Calculated properties

| crystal | symmetry | case | functional | remark | enthalpy of formation [eV per atom] | measured |
|---|---|---|---|---|---|---|
| Pd2Pt4V | C2/m, #12 | - | rMS-RPBEl | doubtful: it includes the strain energy of another functional's geometry | -0.29 | - |
| TiTaW2Mo4 | R-3m | - | PBEsol | - | -0.14 | - |
| Zr3HfS8 | R-3m, #166 | 2D form, 1-layer-thick film | LDA | - | -1.74 | - |
| Co8RhIr5 | C2, #5 | - | MACE-MPA-0 (machine-learned potential) | - | 0.05 | - |
| PtHf2Se4Te2 | Cm, #8 | 2D form, 1-layer-thick film | LDA | doubtful: it includes the strain energy of another functional's geometry | -0.76 | - |
| CrSrF6 | R-3m, #166 | - | PBEsol | - | -3.05 | - |
| RhTi7 | Immm, #71 | - | HSE06 | doubtful: it includes the strain energy of another functional's geometry | -0.22 | - |
| vanadium(IV) oxide (VO2) | I4/m, #87 | - | HSE06 | doubtful: it includes the strain energy of another functional's geometry | -2.50 | V2O4 (monoclinic distorted rutile, P21/c): formation enthalpy = -341.2 kcal/mol (298.15 K) |
| Al3Ga2PSb2As2 | C2, #5 | - | r2SCAN | - | -0.41 | - |
| CuNi6Fe5 | Cmmm, #65 | - | r2SCAN | - | -0.07 | - |
| Y2PTe | P6_3/mmc, #194 | - | r2SCAN | - | -1.84 | - |
| La5RuTe4 | I4/m | - | vdW-DF3-opt2 | doubtful: it includes the strain energy of another functional's geometry | -1.29 | - |